Formula; Symmetry; Functional; Result
YSc4O; Cmcm, No. 63; r²SCAN; "second-order elastic constant C11 82.4 GPa; second-order elastic constant C12 48.3 GPa; second-order elastic constant C13 43.6 GPa; second-order elastic constant C22 124 GPa; second-order elastic constant C23 25.3 GPa; second-order elastic constant C33 180 GPa"
Hf6IrIn2; P-62m, No. 189; r²SCAN; "second-order elastic constant C11 185 GPa; second-order elastic constant C12 106 GPa; second-order elastic constant C13 86.0 GPa; second-order elastic constant C33 181 GPa; second-order elastic constant C44 80.3 GPa"
Mn3Cr2Sn(PO4)6; P1, No. 1; r2SCAN+U; "second-order elastic constant C45 0.8 GPa; second-order elastic constant C46 14.9 GPa; second-order elastic constant C56 5.4 GPa"
Hf4RhGa; I422, No. 97; r²SCAN; "second-order elastic constant C11 214 GPa; second-order elastic constant C12 115 GPa; second-order elastic constant C13 100 GPa; second-order elastic constant C33 194 GPa; second-order elastic constant C44 57.5 GPa; second-order elastic constant C66 33.8 GPa"